First-principles data

PBEsol on rescaled r2SCAN geometries gives a freestanding 0.62-nm-thick (110)-oriented thin film of cubic CoSi [P2_13, cubic] (12 atomic planes, Si termination top and bottom (termination plane 0.58 Å above the next Co/Si plane), top face covered by 3.7 N/nm² in an ordered layer) (remark: functionals differ widely on its moments) a DOS(E_F) normalised by the number of atoms in the conductor of 0.754 states/(eV atom).
HSE06 + transition-state theory with r2SCAN prefactors predicts that a single H substituting for one O in amorphous In–Ga oxide of composition In:Ga = 2:1 (avg. over sites) (remark: a learned potential made the glass; not checked against measurements; in r2SCAN it would probably ionise first at some sites) has a log10 rate constant (s⁻¹) at 100 °C for transfer of H from metal to oxygen forming OH, lowest-barrier path, charge state +1 of -2.0, a log10 rate constant (s⁻¹) at 250 °C for transfer of H from metal to oxygen forming OH, lowest-barrier path, charge state +1 of 2.3 and a log10 rate constant (s⁻¹) at 400 °C for transfer of H from metal to oxygen forming OH, lowest-barrier path, charge state +1 of 4.8.